DFT results

rVV10 run on InSbS4 [#10], uniaxially strained by -1.5% along [010] finished: E_strain = 1.612 meV atom⁻¹, uniaxial stress (+ tensile, − compressive) = -1.484 GPa
r2SCAN run on half-Heusler lanthanum platinum bismuthide finished: aggregate compressional wave velocity VP = 3.492 km/s, transverse acoustic velocity vT in polycrystalline form = 1.803 km/s, elastic-constant Debye temperature TD = 198.4 K
PET-OMAD-S (machine-learned potential) run on TiVW2N2 [Imm2] finished: softest optical mode frequency at q = 0 (negative if unstable) = 128.3 cm^-1
HSE06 run on Ta3NbAsN3 [#8] (remark: doubtful: it includes the strain energy of another functional's geometry) finished: formation energy from the elements = -0.82 eV per atom
optB86b-vdW run on Ga5N4P [#44] (remark: doubtful: it includes the strain energy of another functional's geometry) finished: formation energy from the elements = -0.46 eV per atom
PBEsol run on KAg2SbSe4 [#121], (100) in-plane biaxial strain of -0.5% finished: average DOS within approximately ±0.2 eV of the Fermi level = 0.033 states/eV per atom, E_strain = 0.091 meV atom⁻¹, average in-plane stress (σxx + σyy)/2 (tensile > 0) = -0.109 GPa
PET-OMat-S (machine-learned potential) run on SrZn2Si2N [#69] finished: highest zone-center phonon frequency of the computed cell = 1013 cm^-1
HSE12s run on CdHg4Zn3S8 [#156] finished: theoretical minimum direct band gap = 1.110 eV
PBEsol run on Fe2Cu3 [#139] finished: B0 = 171 GPa
vdW-DF-cx run on Ca3YLu2Co6 [#65] (remark: doubtful: it includes the strain energy of another functional's geometry) finished: formation energy from the elements = 0.17 eV per atom
r2SCAN run on LaInO3 (lanthanum indate) [#194], -3% [11-20] uniaxial strain, lateral dimensions fixed finished: E_strain = 9.706 meV atom⁻¹, uniaxial stress (+ tensile, − compressive) = -6.747 GPa
PET-OMat-S (machine-learned potential) run on Mg3Au4Sn [Im-3m] finished: Hill-averaged shear modulus GH = 25.34 GPa, E_VRH = 68.71 GPa, elastic stiffness coefficient c11 = 100.5 GPa, elastic stiffness coefficient c12 = 68.96 GPa, elastic stiffness coefficient c44 = 34.85 GPa, Hill-averaged Poisson ratio = 0.356
PET-OMat-S (machine-learned potential) run on TiPd7 [#225], (001) in-plane biaxial strain of +1.5% finished: E_strain = 2.856 meV atom⁻¹, average in-plane stress (σxx + σyy)/2 (tensile > 0) = 2.064 GPa
HSE06 run on Ba6Sr2MgCa3 [#44], uniaxially strained by +1.5% along [100] finished: theoretical energy band gap = 0.00 eV
PBEsol run on NaInSTe [#9] finished: theoretical minimum direct band gap = 1.496 eV
SOGGA run on Cd5SSe4 [I-4m2] finished: direction-averaged hole mass mh (harmonic mean) = 0.163 mₑ